Simulation summary

[DFT (PBEsol)] Au1 Pt2 Zn1 (space group P4/mmm, no. 123): mean atomic volume = 15 Å^3/atom